Simulation summary

According to r2SCAN, GaIn3N4 (P3m1) (remark: doubtful: the gap is so narrow that the bands may be inverted) has an electron effective mass of 0.04 electron masses.

According to r2SCAN, PbHfSr2O6 (P4/mmm) (remark: doubtful) has an electron effective mass of 0.29 electron masses.